Calculated properties

Q: What does r2SCAN meta-GGA give for PdY (Cmcm)?
A: The calculated band gap is 0.00 eV.

Task: estimate the r2SCAN+U result for CrGaO6Te (P42nm).
Answer: volume per atom 10.4 Å^3/atom

Q: What does DFT (PBEsol) give for AlGeZr4 (I422)?
A: The ω_ln is 16.8 meV, the defect-free London length λ_L is 67 nm, the intrinsic coherence length ξ_0 is 1496 nm and the λ⟨ω²⟩ is 142 meV².

Task: estimate the r2SCAN+rVV10 result for half-Heusler RhScTe.
Answer: volume per atom 20.4 Å^3/atom